Formula, Space group, Theory, Remark, Result
antiperovskite AlLa3C, -, r2SCAN+rVV10, -, volume per atom 28.1 Å³ per atom
"CuI, doped with 10^16 cm⁻³ Se, grown at 350 °C with anion share 1", -, VASP (PBEsol with hybrid band edges), -, log₁₀ of the hole density in cm⁻³ 19.48; log10 of the solubility limit in cm⁻³ 17.35; supersaturation of the dopant -0.0850 eV
AcSBr, R-3m, r2SCAN+rVV10, -, volume per atom 31.6 Å³ per atom
GaIn3As3P strained by +2%, -, "golden rule on k·p from HSE with spin-orbit coupling, exact exchange interpolated by composition", -, second-order radiative rate coefficient B 0.783 10⁻¹⁰ cm³/s
ZrPt2P2, P-3m1, r2SCAN, -, volume per atom 16.6 Å³ per atom
smithsonite (ZnCO3), R-3c, r2SCAN+rVV10, -, calculated direct band gap 5.31 eV
BiSrSbO6, P312, r2SCAN+rVV10, -, volume per atom 15.1 Å³ per atom
B1 LiCl, -, a fit to the RPA's screening (on r2SCAN's bands), -, inverse screening radius 1.30 Å⁻¹
AlInCu2O4, C2/c, r2SCAN, -, volume per atom 11.7 Å³ per atom
NiCo3B4, Pm, r2SCAN, -, calculated electronic band gap 0.00 eV
"MoS2 grown in a hydrogen ambient (10^−3.5 bar, 600 °C, anion share 0.6) with Nb at a doping level of 10^20.65 cm⁻³ and given a post-growth anneal at 600 °C", -, our DFT code (r2SCAN), "hydrogen from H2 or its compound with the anion, whichever gives it the lower chemical potential", log₁₀ of the hole density in cm⁻³ 20.65; acceptor level EA 0.0980 eV; log10 of the solubility limit in cm⁻³ 20.32; supersaturation of the dopant 0.170 eV
YBi3(AsO4)4, P-4m2, r2SCAN, -, magnetic moment 0.00 μB per atom
Na2ZrF6, Pmn21, r2SCAN, -, E_form -3.63 eV/atom
BeCaF4, I4_1/amd, r2SCAN, -, density 2.89 g/cm^3; decomposition energy ΔEd (compound minus competing phases) -32 meV/atom; atomization energy per atom 5.47 eV/atom
"Ge, doped with 10^18 cm⁻³ Ga and 10^19.8 cm⁻³ Sb, grown at 900 °C", -, VASP (PBEsol), -, log₁₀ of the hole density in cm⁻³ 17.13; log10 of the number of compensating elementary charges per cm³ 19.8; supersaturation of the dopant 0.189 eV
GdRuC, P-6m2, r2SCAN, -, volume per atom 15.8 Å³ per atom